Computed values

At the HSE06 level, a two-dimensional structure of ScInSe$_{3}$ (scandium indium selenide) in P3m1, No. 156 (1-layer slab) (remark: doubtful) shows an E$_{vac}$ − E$_{VBM}$ of 5.2 eV. At the PBE+D3(BJ) level, a neutral S vacancy (site 3 of 4) in NbW3S8 in Pmm2 (24-atom cell, from the pure elements) shows an E$_{form}$ of 3.3 eV.